Pb4SnSe3Te2 [Cm] / hybrid DFT (HSE06) / calculated band gap E$_g$: 0.78 eV